{"compound": "MgHgO2", "space_group": "R-3m", "method": "r²SCAN+rVV10, averaged at 300 K", "average effective mass of holes [mₑ]": 2.09}
{"compound": "AgInS2", "space_group": "R-3m", "method": "r²SCAN+rVV10, averaged at 300 K", "average effective mass of holes [mₑ]": 0.49}
{"compound": "LiBaSb", "space_group": "Pnma", "method": "a calculation of effective masses (r²SCAN on HSE06+D3's structure, without spin-orbit coupling)", "average effective mass of holes [mₑ]": 0.51, "electron density-of-states effective mass [mₑ]": 0.57, "electron effective mass in the lightest direction [mₑ]": 0.32, "m*e along the heaviest axis [mₑ]": 0.98, "energy separation to the next conduction band at the CBM [eV]": 0.45, "hole density-of-states effective mass [mₑ]": 0.76}
{"compound": "PbCrSe2", "space_group": "No. 63", "method": "r²SCAN, averaged at 300 K", "average effective mass of holes [mₑ]": 0.91}
{"compound": "thortveitite-type Sc2Ge2O7", "method": "a calculation of effective masses (r²SCAN on HSE06's structure, without spin-orbit coupling)", "average effective mass of holes [mₑ]": 7.01, "electron density-of-states effective mass [mₑ]": 2.78, "electron effective mass in the lightest direction [mₑ]": 1.75, "m*e along the heaviest axis [mₑ]": 3.76, "energy separation to the next conduction band at the CBM [eV]": 0.53, "hole density-of-states effective mass [mₑ]": 13.25}
{"compound": "CaCuICl2", "space_group": "No. 164", "method": "r²SCAN+rVV10, averaged at 300 K", "average effective mass of holes [mₑ]": 2.44}
{"compound": "ThTe2I2", "space_group": "No. 12", "method": "r²SCAN+rVV10, averaged at 300 K", "average effective mass of holes [mₑ]": 1.43}
{"compound": "Ge2SeBr2", "space_group": "No. 31", "method": "r²SCAN+rVV10, averaged at 300 K", "average effective mass of holes [mₑ]": 0.43}
{"compound": "chalcopyrite MgSiAs2", "method": "a calculation of effective masses (r²SCAN on HSE06's structure, without spin-orbit coupling)", "average effective mass of holes [mₑ]": 0.42, "electron density-of-states effective mass [mₑ]": 0.35, "electron effective mass in the lightest direction [mₑ]": 0.34, "m*e along the heaviest axis [mₑ]": 0.41, "energy separation to the next conduction band at the CBM [eV]": 0.65, "hole density-of-states effective mass [mₑ]": 0.41}
{"compound": "PbBI5", "space_group": "No. 85", "method": "r²SCAN+rVV10, averaged at 300 K", "average effective mass of holes [mₑ]": 0.48}
{"compound": "double perovskite Ba2InTaO6", "method": "r²SCAN, averaged at 300 K", "average effective mass of holes [mₑ]": 2.14}
{"compound": "LaCd2SbO6", "space_group": "No. 146", "method": "r²SCAN, averaged at 300 K", "average effective mass of holes [mₑ]": 3.11}